Calculated properties

Within PBEsol, Ni substituting for Fe (site 2 of 2) in Fe2CoPt3 in P4/mmm (12.5% Ni) is found to have a density of states within about 0.4 eV of the Fermi energy of 0.958 states/eV per atom, a spin polarization near EF of -43.60 %, a total spin magnetic moment of the cell of 32.82 μB and a highest spin moment of any atom of 3.130 μB. A neutral Sn vacancy defect (Vac_Sn) in SnGe₅C₂ in P1 (32-atom cell) was studied in r²SCAN, where its density of states within about 0.4 eV of the Fermi energy equals 0.167 states/eV per atom. A neutral Se vacancy defect (Vac_Se) (site 2 of 2) in ScSe in P6₃/mmc (32-atom cell) was studied in PBEsol, where its density of states within about 0.4 eV of the Fermi energy equals 0.500 states/eV per atom. Within SCAN+rVV10, a Mn substitutional on Re (Mn_Re) in ReKBr₆ in R-3 (1 in 4) (remark: doubtful: the average over energy may be far from the value at the Fermi level itself, and can even change the other way) is found to have a density of states within about 0.4 eV of the Fermi energy of 0.563 states/eV per atom and a spin polarization near EF of 51.27 %. Within MS0, Au₂Sr₂Ge₃ in P2₁/m is found to have a density of states within about 0.4 eV of the Fermi energy of 0.325 states/eV per atom. A neutral Ga antisite on the Al site (Ga_Al) (site 1 of 3) in Al₅Ga in P-3m1 (24-atom cell) was studied in SCAN, where its density of states within about 0.4 eV of the Fermi energy equals 0.391 states/eV per atom. Within r²SCAN, a neutral Ti-on-Cr antisite in Ti4CrCN4 in R-3m (40-atom cell) is found to have a density of states within about 0.4 eV of the Fermi energy of 0.378 states/eV per atom, a spin polarization near EF of -4.05 %, a total spin magnetic moment of the cell of 5.684 μB and a highest spin moment of any atom of 2.312 μB. Within v2-sregTM, AlTaMg₂B₈ in P6/mmm is found to have a density of states within about 0.4 eV of the Fermi energy of 0.155 states/eV per atom. Within LDA, CuMnBa₄Si₆ in Fmm2 (remark: not the ground state) is found to have a density of states within about 0.4 eV of the Fermi energy of 0.575 states/eV per atom, a spin polarization near EF of -23.89 % and a highest spin moment of any atom of 3.329 μB. Within r²SCAN, a Mo substitutional on W (Mo_W) in WTi₂C₂ in R3m (14.3% Mo) is found to have a density of states within about 0.4 eV of the Fermi energy of 0.287 states/eV per atom. MoNbSe₄ in R3m was studied in GFN1-xTB (tight binding) (remark: doubtful: it relaxed to a cell whose proportions differ from the given one's by over 8%), where its density of states within about 0.4 eV of the Fermi energy equals 0.605 states/eV per atom. LuLaO2 in R-3m was studied in LDA, where its density of states within about 0.4 eV of the Fermi energy equals 0.289 states/eV per atom. Within PBEsol, ZnIrMg in C2/m is found to have a density of states within about 0.4 eV of the Fermi energy of 0.560 states/eV per atom. PbScBa₂O₆ in Fm-3m was studied in PBEsol (remark: doubtful: the average over energy may be far from the value at the Fermi level itself, and can even change the other way), where its density of states within about 0.4 eV of the Fermi energy equals 0.731 states/eV per atom. Ir₅Hf₃B₂ in P4/mbm was studied in PBEsol, where its density of states within about 0.4 eV of the Fermi energy equals 0.326 states/eV per atom. Within PBEsol, a Nb substitutional on Ta (Nb_Ta) in AlNiCoTa in F-43m (1 in 8) (remark: doubtful) is found to have a density of states within about 0.4 eV of the Fermi energy of 0.835 states/eV per atom and a highest spin moment of any atom of 0.506 μB.